DFT results

[hybrid DFT (HSE06)] Ti4IrPd in P4/mmm: density of states within about 0.2 eV of the Fermi energy = 0.381 states/eV per atom